An O atom (bonded to 1 In, 1 Ga and 1 Zn; 2.66 Å from the defect) at interstitial H (charge +1; as a hydroxyl; nearest metals Zn at 2.3 Å, In at 2.5 Å, Zn at 2.8 Å, In at 2.9 Å and Zn at 3.1 Å) in melt-quenched amorphous InGaZnO4 (quench rate 270 K/ps) was studied in r2SCAN meta-GGA (remark: such values missed their lab check; a learned potential made the glass), where its ¹⁷O quadrupolar coupling constant C_Q equals 5.43 MHz and its EFG asymmetry parameter η equals 0.37.
Within PBE0-D3(BJ), the gas-phase reaction GeCl2(OH)2 → GeCl(OH)2 + Cl is found to have a length of the Ge-Cl bond to the dissociating ligand before dissociation of 2.129 Å, a total Wiberg-Mayer bond order to the dissociating ligand of 0.86, a relaxed bond stiffness (inverse compliance) of the bond being cleaved of 256 N/m, a q_Bader(leaving ligand) in the reactant of -0.54 e and an electronic dissociation energy to unrelaxed fragments of 396 kJ mol⁻¹.
The ligand transfer F* + AlCl3 → Cl* + AlFCl2, which hands Cl to a top Si atom (originally bonded to 3 O and 1 F) on SiO2(101) (α-cristobalite) with 4.9 F nm⁻² (1.63 nm² cell) was studied in RPBE//r2SCAN+rVV10 (remark: r2SCAN+rVV10 missed its lab check on barriers; a higher saddle may lie on the way), where its Ea from the adsorbed state equals 0.92 eV, its apparent activation barrier relative to the separated reactants equals 0.93 eV, its backward barrier from the adsorbed product state equals 0.63 eV and its overall energy barrier, desorption included (largest energy rise from any state to any later state) equals 0.93 eV.
AlMe2(OiPr) adsorbed on Si0.5Ge0.5(100), with OH on each dimer's Si and H on its Ge, on alternate sides of the row (coverage 0.82 per nm², reacted: AlC5H14O2 (with OH from the surface, on Si)) was studied in rev-vdW-DF2//r2SCAN+rVV10 (remark: not checked against measurements; one random arrangement of the alloy; counts from the monomer, though the vapour can be largely dimers; other products may be lower), where its energy change on reactive adsorption of the gas-phase molecule (negative if exothermic) equals -1.37 eV.
The reaction Si2H6 → SiH2(SiH3)* + H* on a-Al2O3 with a surface OH coverage of 7.2 per nm² (1.11 nm² cell) was studied in ωB97M-V//r2SCAN+rVV10 (remark: not checked against measurements; a product has no bond to the surface, and might desorb; one patch of a glass that a learned potential made; the slab has a lower form), where its reaction energy with the products still adsorbed, referenced to the separated reactants equals -0.30 eV.
Within CCSD(T)//ωB97X-D3(BJ), the gas-phase dissociative electron attachment e⁻ + AlEtCl2 → AlEtCl + Cl⁻ (remark: not checked against measurements) is found to have a thermochemical reaction threshold ΔE(0 K) of 1.59 eV.
Within r2SCAN+rVV10//rev-vdW-DF2, the reaction AlBr2* → AlBr* + Br* on Al-terminated γ-TiAl(110) (remark: this method puts whole depositions too far uphill; the slab's lower magnetic state isn't used) is found to have a reaction energy at infinite separation of the adsorbed species of 0.24 eV.
Within r2SCAN + harmonic transition-state theory, Si dangling bond back-bonded to two Si and one O near the SiO2/Si(001) interface (1.2 Å into the Si from interface 1, total charge 0, reaction: Si• + H2O → Si-OH + H) (remark: one path at one site in one model; the released atom ends up bonded, not free; an end point may not be fully relaxed; more than one step, with one saddle converged; only H's modes are counted; no tunnelling; not checked against measurements) is found to have a KIE (kH/kD) of the reverse reaction at 125 °C of 2.5 and a KIE (kH/kD) of the reverse reaction at 400 °C of 1.8.
H hopping between interstitial positions in TaC (tantalum(IV) carbide) (Fm-3m, No. 225) (at the highest saddle for diffusion in three dimensions, H next to 1 C and 3 Ta) was studied in r2SCAN meta-GGA, where its minimum H-C distance equals 1.64 Å, its minimum H-Ta distance equals 1.86 Å, its d(H–nearest ideal C site) equals 1.52 Å and its H jump distance equals 0.86 Å.
Within ωB97M-V/SMD//B3LYP-D4, Sn–O bond cleavage in Sn(OH)2F-OSn(OH)3 (a cluster model of SnO2) by HF together with H3O⁺ in aqueous solution (3 further explicit waters, etchant at 1 mol/L, its parts already together, an alternative to the lowest path found, a path on which the metal first binds the new group) (remark: this method missed its lab check; the vibrations don't confirm a saddle; the metal has fewer neighbors than in many solids, so may react far more easily than its film; the metal may hold too few waters; ωB97M-V's barriers on metals are below measured ones; forms with a further bridge, which can be much lower, were left out) is found to have a free energy of activation ΔG_act (25 °C, max. rise from reactants or any prior minimum) of 68.0 kJ mol⁻¹.
a free-standing (001) film of 3 cation layers cut from monoclinic (P21/c) HfO2 (bare) was studied in r2SCAN+rVV10 (remark: not checked against measurements; it may have no barrier to the lower form; only metastable), where its layer-averaged bond length for cation layer 1 (layer 1 at the face with the higher vacuum level) equals 2.055 Å, its layer-averaged bond length for cation layer 2 (layer 1 at the face with the higher vacuum level) equals 2.115 Å and its layer-averaged bond length for cation layer 3 (layer 1 at the face with the higher vacuum level) equals 2.051 Å.
the gas-phase reaction TiCl2(OiPr)2 → TiCl(OiPr)2 + Cl was studied in PBE0-D3(BJ), where its length of the Ti-Cl bond to the dissociating ligand before dissociation equals 2.219 Å, its total Wiberg-Mayer bond order to the dissociating ligand equals 0.90, its relaxed bond stiffness (inverse compliance) of the bond being cleaved equals 224 N/m, its q_Bader(leaving ligand) in the reactant equals -0.62 e and its electronic dissociation energy to unrelaxed fragments equals 455 kJ mol⁻¹.
the CHNH2/HfSi(210) adsorption system (Si-terminated surface, crystal axes chosen so that b < c < a) was studied in optB88-vdW//rev-vdW-DF2 (remark: the same calculation in rev-vdW-DF2 missed its lab check), where its reaction energy to form it from the gases CH4, NH3 and H2 equals 0.52 eV.
Within LAK, ZrRe2 (P63/mmc, No. 194) (r2SCAN structure) is found to have a ρ₀λ product along a (constant mean free path approximation) of 12.5 ×10⁻¹⁶ Ω m², a c-axis ρ₀λ figure of merit in the constant-mean-free-path approximation of 10.3 ×10⁻¹⁶ Ω m² and a ρλ product (constant mean free path, from the direction-averaged conductivity) of 11.7 ×10⁻¹⁶ Ω m².
the reaction of MoF5 with HI to form MoF4I and HF in the gas phase was studied in ωB97X-D3(BJ), where its Mo-I distance (new bond, first product) equals 2.54 Å, its Mayer bond order between the newly bonded Mo and I atoms in the first product equals 1.31, its Hirshfeld atomic charge of molybdenum in product 1 equals 0.90 e, its r(H–F) for the bond formed in the second product equals 0.93 Å and its H–F Mayer bond order in the second product (new bond) equals 0.97.
Within DFT (PBEsol), randomly distributed Ir_Si substitutional defects in IrSi (iridium monosilicide) (Pnma, No. 62) (12.0 per 100 lattice sites, or 24% of the Si sites) (remark: many defects may have changed form on relaxing; a cell changed shape, which a film might not allow) is found to have a typical spacing from one silicon atom to the closest other silicon atom of 2.73 Å, a typical separation of Si from its nearest Ir neighbour of 2.38 Å and a typical spacing from one iridium atom to the closest other iridium atom of 2.60 Å.